DFT results

Crystal; Space group; Method; Density [g/cm3]; Energy above the convex hull of competing phases [meV/atom]; Atomisation energy per atom [eV atom⁻¹]; Total density of states (TDOS) at E_F [per eV per atom]
NiTh5O8; P-3m1; r2SCAN meta-GGA; 9.93; 105; 7.62; 0.20